{"compound": "Co4ZrHf3", "space_group": "No. 166", "method": "r²SCAN", "avg. Bader charge (Hf) [e]": 1.36, "avg. Bader charge (Zr) [e]": 1.39, "avg. Bader charge (Co) [e]": -1.37}
{"compound": "AgPd14Te", "space_group": "No. 38", "method": "r²SCAN", "volume per atom [Å³/atom]": 15.5}
{"compound": "Pt6PdNb", "space_group": "No. 69", "method": "r²SCAN", "ωp [eV]": 3.93, "square root of the mean-square Fermi velocity [×10⁵ m/s]": 3.87, "electrical resistivity times electron MFP [×10⁻¹⁶ Ω m²]": 14.1, "ωp,min [eV]": 3.20, "largest principal value of ωp [eV]": 4.99, "ρλ along the most favorable axis [×10⁻¹⁶ Ω m²]": 10.2}
{"compound": "Bi4Ga2In3", "space_group": "No. 12", "method": "r²SCAN+rVV10", "imaginary part of the interband dielectric function at 0.5 eV": 133, "imaginary part of the interband dielectric function at 0.75 eV": 81, "imaginary part of the interband dielectric function at 1 eV": 70, "imaginary part of the interband dielectric function at 1.25 eV": 59, "imaginary part of the interband dielectric function at 1.5 eV": 45, "imaginary part of the interband dielectric function at 2 eV": 32}